First-principles data

Formula & Space group & System & Method & Remark & Result \\
\hline
monoclinic zirconia & - & F_i-Ca_Zr pair, charge -3 & r²SCAN & - & net Bader charge of one oxygen atom located 2.0 Å from the centre of the defect -1.28 e; net Bader charge of one oxygen atom located 2.1 Å from the centre of the defect -1.27 e; net Bader charge of one oxygen atom located 2.6 Å from the centre of the defect -1.36 e; net Bader charge of one oxygen atom located 2.7 Å from the centre of the defect -1.29 e; net Bader charge of one zirconium atom located 2.8 Å from the centre of the defect 2.64 e; O Bader charge averaged over 2 atoms located 3.0 Å from the center of the defect -1.30 e \\
alpha-Al2O3 & R-3c & interstitial Pt, charge +4, atom: O with 4 Al at 1.92 to 2.15 Å and 1 Pt at 1.98 Å, 2.0 Å from the defect & r²SCAN & metastable, as the same atoms form a lower defect & ground-state partial charge on oxygen from Bader analysis -1.37 e; change in O Bader charge relative to the perfect crystal 0.30 e \\
(-111)-oriented monoclinic HfO2 after surface hydroxylation (2.3 × 10¹⁴ terminal and 2.3 × 10¹⁴ bridging OH groups/cm²) & - & surface O atom (bonded to H, and to C of the adsorbate; 2.2 Å above the adsorbate-free surface's top heavy atom) beside reacted COS (turned into CHO2S (with OH from the slab, on Hf)), coverage 0.76 per nm² & r²SCAN on r²SCAN+rVV10 geometries & other products may be lower & Bader effective charge of oxygen in the ground state -1.18 e; Bader atomic charge q(O) in the core-hole final state, hole charge counted -0.76 e \\
bare bixbyite Y2O3(111) & - & O atom (in CH3O; bonded to C, and to 2 Y of the surface) of reacted MeOH (split into CH3O (on Y) and H (on O)), coverage 0.52 per nm² & r²SCAN on r²SCAN+rVV10 geometries & other products may be lower & Bader effective charge of oxygen in the ground state -1.31 e; Bader atomic charge q(O) in the core-hole final state, hole charge counted -0.75 e; Bader electrons gained by the adsorbate upon core-hole creation (overestimates the charge transfer) 0.20 \\
HZO (HfZrO4) & Pc & Ta_Hf-Ga_Hf pair, polar orthorhombic phase, Hf and Zr in alternate (001) planes, charge 0, atom: O with 1 Ga at 2.06 Å, 2 Zr at 2.17 to 2.36 Å and 1 Ta at 2.21 Å, 2.1 Å from the defect & r²SCAN & - & ground-state partial charge on oxygen from Bader analysis -1.31 e; change in O Bader charge relative to the perfect crystal 0.03 e \\
α-cristobalite SiO2(101) with 4.9 single silanols per nm² & - & O atom (in C12H21O5Ti; bonded to 2 O) of the adsorbed product of the step O-Ti(C5Me5)(OMe)2* + O3 → O-Ti(OMe)2(C5Me5O3)* (earlier: Ti(C5Me5)(OMe)3 binds at O-H and loses OMe as MeOH), coverage 0.61 per nm² & r²SCAN on r²SCAN+rVV10 geometries & the product may have lower forms & Bader effective charge of oxygen in the ground state -0.06 e \\